DFT results

DFT-HSE06 run on Zn on Hf's site near the interface of amorphous HfO2 on amorphous InGa3Zn2O8, 2.5 Å into the amorphous HfO2 from interface 2, at a site bonded to 6 O (remark: one site in one model; shallow levels aren't counted; includes a wider rearrangement of the stack) finished: stable charge state at the a-InGa₃Zn₂O₈ VBM = 3 e, stable charge state at the CBM of amorphous InGa₃Zn₂O₈ = -2 e